Simulation summary

a-Si$_{0.51}$Ca$_{0.49}$O$_{1.16}$N$_{0.24}$ / r²SCAN with HSE06's shift (remark: a learned potential made the glass) / computed Tauc-plot optical bandgap: 5.32 eV / refractive index (633 nm): 1.731